With PBE+U, we obtain for hexagonal AlGd3MgS7 (P6_3) a lattice parameter a of 9.820 Å and a length of lattice vector c of 6.197 Å.